{"formula": "α-cristobalite SiO2(101) with 4.9 single silanols per nm²", "case": "band of the O-H stretch of weakly hydrogen-bonded OH bonded to Hf and Si (one mode per cell) at the reacting site after the step O-HfCl3* + MeOH → O-HfCl2(OMe)* + HCl (earlier: HfCl4 binds at O-H and loses Cl as HCl), 1.6 nm² cell", "xc": "PBEsol", "remark": "not checked against measurements; the product may have lower forms", "infrared intensity per cell for polarization perpendicular to the surface [km/mol]": 2.9}
{"formula": "Ru(0001) with hcp-site O at one-quarter-monolayer coverage in a (2×2) arrangement", "case": "band of the antisymmetric C-H stretch of CH3 bonded to Ru (2 modes per cell) at the reacting site after the step Pt(MeCp)Me3 → Pt(MeCp)Me2* + Me*, supercell cross-section 1.0 nm²", "xc": "PBEsol", "remark": "not checked against measurements; the product may have lower forms", "infrared intensity per cell for polarization perpendicular to the surface [km/mol]": 0.1}
{"formula": "(OH + H)/AlN(10-10) at full coverage (one OH atop each surface Al, one H atop each surface N)", "case": "band of the bend of NH bonded to three Al (the lower in wavenumber of 2 such; one mode per cell) at the reacting site before the step O-H* + HfCl4 → O-HfCl3* + HCl, supercell cross-section 0.9 nm²", "xc": "rev-vdW-DF2", "remark": "not checked against measurements", "infrared intensity per cell for polarization perpendicular to the surface [km/mol]": 0.3}
{"formula": "bare (10-10) surface of GaN", "case": "band of the antisymmetric N-C stretch of CH3 bonded to N (mixed with the rock of CH3 bonded to N; the higher in wavenumber of 2 such; 2 modes per cell) at the reacting site after the step Hf(NMe2)4 → Hf(NMe2)3* + NMe2*, supercell cross-section 1.0 nm²", "xc": "PBEsol", "remark": "not checked against measurements; the product may have lower forms; rough, from few k-points", "IR intensity per cell summed over both in-plane directions [km/mol]": 110}
{"formula": "germanium (100)-(2×1) surface with one SH group and one hydrogen atom per dimer and the groups lined up on one side of the row", "case": "band of the S-H stretch of weakly hydrogen-bonded SH bonded to Ge (one mode per cell) at the reacting site after the step S-H* + MoO2Cl2 → S-MoO2Cl* + HCl, supercell cross-section 1.3 nm²", "xc": "PBEsol", "remark": "not checked against measurements; the product may have lower forms; rough, from few k-points", "IR intensity per cell summed over both in-plane directions [km/mol]": 270}
{"formula": "Si(100)-(2×1), with one H on each dimer atom", "case": "band of the bend of CH bonded to two C (the 3rd highest in wavenumber of 9 such; 2 modes per cell) at the reacting site after the step Si-H* + SiPh(OMe)3 → Si-SiPh(OMe)2* + MeOH, 1.2 nm² cell", "xc": "PBEsol", "remark": "not checked against measurements; the product may have lower forms", "infrared intensity per cell for polarization perpendicular to the surface [km/mol]": 0.2}
{"formula": "β-Si3N4(0001) with 6.0 NH2 and 6.0 NH per nm²", "case": "band of the bend of NH bonded to two Si (the lower in wavenumber of 2 such; one mode per cell) at the reacting site before the step N-H* + SiMe3Cl → N-SiMe2Cl* + CH4, 1.5 nm² cell", "xc": "PBEsol", "remark": "not checked against measurements; less sure, as it couples to atoms that were held", "infrared intensity per cell for polarization perpendicular to the surface [km/mol]": 14}
{"formula": "amorphous InGaZnO4 with 6.9 OH/nm²", "case": "band of the Si-Cl stretch of Cl bonded to Si (mixed with the Si-Si stretch of Si bonded to three Cl and Si; the higher in wavenumber of 2 such; one mode per cell) at the reacting site after the step O-H* + O-Si(SiCl3)Cl2* → (O)2Si(SiCl3)Cl* + HCl (earlier: Si2Cl6 binds at O-H and loses Cl as HCl; SiCl3 = trichlorosilyl), supercell cross-section 1.2 nm²", "xc": "r2SCAN+rVV10", "remark": "not checked against measurements; one small patch, and a learned potential made the glass; the product may have lower forms", "infrared intensity per cell for polarization perpendicular to the surface [km/mol]": 20}
{"formula": "bare Mo(110)", "case": "band of the antisymmetric deformation of CH3 bonded to Al and Mo (the lower in wavenumber of 2 such; one mode per cell) at the reacting site after the step AlHMe2 → AlMe2* + H*, 1.1 nm² cell", "xc": "PBEsol", "remark": "not checked against measurements; the product may have lower forms", "infrared intensity per cell for polarization perpendicular to the surface [km/mol]": 0.1}
{"formula": "OH-terminated α-Al2O3(0001) with 15.3 bridging OH nm⁻²", "case": "band of the bend of OH bonded to two Al (mixed with the Mo-F stretch of F bonded to Mo; the 4th highest in wavenumber of 4 such; one mode per cell) at the reacting site before the step O-H* + O-MoF5* → (O)2MoF4* + HF (earlier: MoF6 binds at O-H and loses F as HF), supercell cross-section 1.4 nm²", "xc": "PBEsol", "remark": "not checked against measurements; less sure, as it couples to atoms that were held", "infrared intensity per cell for polarization perpendicular to the surface [km/mol]": 0.5}
{"formula": "hydroxylated (0001) face of La2O3 in the hexagonal phase with an areal density of 10.0 OH per nm²", "case": "band of the bend of OH bonded to two La (mixed with the bend of OH bonded to three La; the 2nd highest in wavenumber of 3 such; one mode per cell) at the reacting site before the step O-H* + MoO2Cl2 → O-MoO2Cl* + HCl, supercell cross-section 1.2 nm²", "xc": "rev-vdW-DF2", "remark": "not checked against measurements; one of several forms of this termination", "infrared intensity per cell for polarization perpendicular to the surface [km/mol]": 16}
{"formula": "hydroxylated m-HfO2(-111) with 2.3 terminal and 2.3 bridging OH groups per nm²", "case": "band of the Hf-O stretch of OH bonded to Hf (one mode per cell) at the reacting site before the step O-H* + Si(nPr)Cl3 → O-Si(nPr)Cl2* + HCl, supercell cross-section 1.3 nm²", "xc": "r2SCAN+rVV10", "remark": "not checked against measurements; less sure, as it couples to atoms that were held", "infrared intensity per cell for polarization perpendicular to the surface [km/mol]": 26}